When an O atom (bonded to 1 In and 2 Ga; 3.37 Å from the defect) at interstitial H (charge -1; as a hydroxyl; nearest metals Zn at 2.2 Å, Ga at 2.2 Å, Ga at 2.6 Å, Zn at 2.8 Å and In at 3.1 Å) in a-InGaZnO4 is calculated with LAK on r²SCAN geometries (remark: such values missed their lab check; a learned potential made the glass; metals trap two of the electrons, and in HSE06 such forms are almost never as stable as charge +1; includes a lasting rearrangement of the glass), the C_Q(¹⁷O) is 4.45 MHz.